Calculated properties

CsAlTe2 [I4/mcm] by GW (G0W0@r2SCAN) -> theoretical smallest direct gap 3.583 eV
chalcopyrite copper aluminum selenide [I-42d] by GW (G0W0@HSE06) -> theoretical smallest direct gap 2.370 eV; vs expt.: band gap 2.67 eV (direct)